{"compound": "wurtzite AlN", "space_group": "P63mc", "system": "N on Al's site, charge -1, spin 1/2, about Cs symmetry, nucleus: N with 1 N at 1.45 Å and 3 Al at 1.92 to 2.06 Å, 1.45 Å from the atom with the most spin, mean of 2 alike", "method": "PBEsol on HSE06 geometries", "isotropic ¹⁴N hyperfine coupling a [MHz]": -0.34, "axial ¹⁴N hyperfine coupling b (A∥ = a + 2b) [MHz]": 5.92, "quadrupole coupling eQVzz/h of ¹⁴N [MHz]": 4.20, "net spin on the atom (in its Voronoi cell) [electrons]": 0.114}
{"compound": "low quartz (silica)", "system": "nitrogen–nitrogen defect pair (NO–NO), charge -1, spin 1/2, about C1 symmetry, nucleus: N with 2 Si at 1.63 to 1.64 Å, part of the defect, 2.68 Å from the atom with the most spin", "method": "PBEsol on HSE06 geometries", "remark": "HSE06, which gave the structure, may spread the hole too far", "isotropic ¹⁴N hyperfine coupling a [MHz]": 6.32, "axial ¹⁴N hyperfine coupling b (A∥ = a + 2b) [MHz]": 18.1, "quadrupole coupling eQVzz/h of ¹⁴N [MHz]": -2.43, "net spin on the atom (in its Voronoi cell) [electrons]": 0.383}
{"compound": "β-Si3N4", "space_group": "P63/m", "system": "vacancy of N next to a vacancy of Si, charge +1, spin 1, on the N site with 3 Si at a mean 1.73 Å, about C1 symmetry, nucleus: N with 2 Si at 1.69 to 1.70 Å, with the most spin", "method": "r²SCAN on HSE06 geometries", "remark": "in a test radical the isotropic part was over 25% off the all-electron value", "isotropic ¹⁴N hyperfine coupling a [MHz]": 31.3, "axial ¹⁴N hyperfine coupling b (A∥ = a + 2b) [MHz]": 17.1}
{"compound": "alpha-gallium nitride", "system": "nitrogen–aluminum defect pair (Nᵢ–Al_{Ga}), charge +1, spin 1, about Cs symmetry, nucleus: N with 1 N at 1.26 Å and 2 Ga at 1.96 Å, part of the defect and with the most spin", "method": "PBEsol on HSE06 geometries", "isotropic ¹⁴N hyperfine coupling a [MHz]": 7.54, "axial ¹⁴N hyperfine coupling b (A∥ = a + 2b) [MHz]": 11.1, "quadrupole coupling eQVzz/h of ¹⁴N [MHz]": 0.55, "net spin on the atom (in its Voronoi cell) [electrons]": 0.753}
{"compound": "Si2N2O", "space_group": "Cmc21", "system": "O on N's site next to a vacancy of Si, charge -2, spin 1/2, about C1 symmetry, nucleus: N with 2 Si at 1.63 to 1.64 Å, 2.93 Å from the atom with the most spin", "method": "HSE06 hybrid DFT", "isotropic ¹⁴N hyperfine coupling a [MHz]": 19.3, "axial ¹⁴N hyperfine coupling b (A∥ = a + 2b) [MHz]": 2.82, "quadrupole coupling eQVzz/h of ¹⁴N [MHz]": -1.21, "field-gradient asymmetry η": 0.43, "net spin on the atom (in its Voronoi cell) [electrons]": 0.058, "net s spin on the atom (in its PAW sphere) [electrons]": 0.007}
{"compound": "h-boron nitride", "space_group": "P6₃/mmc", "system": "hydrogen–hydrogen defect pair (Hᵢ–Hᵢ), at the measured lattice, charge +1, spin 1/2, about Cs symmetry, nucleus: N with 1 H at 1.03 Å and 3 B at 1.52 to 1.56 Å, 2.28 Å from the atom with the most spin", "method": "DD-PBE0 on HSE06 geometries", "remark": "this charge is never the stable one", "isotropic ¹⁴N hyperfine coupling a [MHz]": 17.5, "axial ¹⁴N hyperfine coupling b (A∥ = a + 2b) [MHz]": 1.58, "quadrupole coupling eQVzz/h of ¹⁴N [MHz]": 1.65, "net spin on the atom (in its Voronoi cell) [electrons]": 0.025}
{"compound": "wurtzite ZnO", "space_group": "P63mc", "system": "interstitial N, charge +1, spin 1, about Cs symmetry, nucleus: N with 1 O at 1.25 Å and 2 Zn at 2.07 Å, part of the defect and with the most spin", "method": "HSE06 hybrid DFT", "isotropic ¹⁴N hyperfine coupling a [MHz]": 18.7, "axial ¹⁴N hyperfine coupling b (A∥ = a + 2b) [MHz]": -17.0, "quadrupole coupling eQVzz/h of ¹⁴N [MHz]": 1.89, "field-gradient asymmetry η": 0.39, "net spin on the atom (in its Voronoi cell) [electrons]": 1.159, "net s spin on the atom (in its PAW sphere) [electrons]": 0.027}
{"compound": "argutite (germania)", "system": "vacancy–nitrogen defect pair (VO–NO), charge +2, spin 1/2, about C2v symmetry, nucleus: N with 3 Ge at 1.86 to 2.11 Å, part of the defect and with the most spin", "method": "r²SCAN on HSE06 geometries", "remark": "in a test radical the isotropic part was over 25% off the all-electron value", "isotropic ¹⁴N hyperfine coupling a [MHz]": 63.8, "axial ¹⁴N hyperfine coupling b (A∥ = a + 2b) [MHz]": 42.6}
{"compound": "4H-silicon carbide", "system": "nitrogen–nitrogen defect pair (Nᵢ–N_{C}), 4H polytype, charge +1, spin 1/2, on the quasi-cubic site of C, about Cs symmetry, nucleus: N with 4 Si at 1.85 to 1.92 Å, part of the defect, 3.78 Å from the atom with the most spin", "method": "r²SCAN on HSE06 geometries", "remark": "in a test radical the isotropic part was over 25% off the all-electron value", "isotropic ¹⁴N hyperfine coupling a [MHz]": 7.81, "axial ¹⁴N hyperfine coupling b (A∥ = a + 2b) [MHz]": 0.64}